First-principles data

Within HSE06, a zirconium-for-scandium substitution in Sc3VO6 (R-3) (8.33% Zr doping) is found to have a calculated E_LUMO − E_HOMO of 0.609 eV, a net μ_spin per cell of 9 Bohr magnetons and a largest on-site spin moment of 2.545 Bohr magnetons.